First-principles data

Ni(C2H5)Cl adsorbed on NiAl(110) exposing both Al and Ni atoms / rev-vdW-DF2 / C–C bond length in the adsorbate: 1.53 Å / Ni-Cl bond length of the adsorbed species: 2.19 Å